Simulation summary

TlFe3F9 (Amm2) by r2SCAN+U => F 2p orbital occupancy per atom 5.7, centroid of the occupied F 2p PDOS (E_VBM = 0) -5.41 eV
Ba2Zn2GeSi (P4mm, no. 99) by r2SCAN => Ba 5p orbital occupancy per atom 6.0, occupied Ba 5p band center relative to the Fermi level -13.96 eV, Zn 3d orbital occupancy per atom 10, occupied Zn 3d band center relative to the Fermi level -7.43 eV, Ge 4s orbital occupancy per atom 1.7, occupied Ge 4s band center relative to the Fermi level -8.13 eV